Computed values

the (110) Al3GaN4 surface in I-42m, #121 was studied in DFT-r2SCAN, where its surface energy γ equals 2.4 J/m².

Within r2SCAN+U, at the ground state's structure, GdNaCs2HF5 in Amm2, #38 is found to have an estimated depth of the Ce³⁺ 5d level below the conduction band edge of 1.20 eV.

Within DFT-r2SCAN, half-Heusler IrHfAs is found to have a ρ of 13.10 g/cm³, an E_coh of 6.48 eV per atom and a D(EF) of 0.004 per eV per atom.

Within DFT-r2SCAN, Cu2ZrScAs3 in P21/m, #11 is found to have a shear modulus G of 48 GPa and a modulus of elasticity in tension of 126 GPa.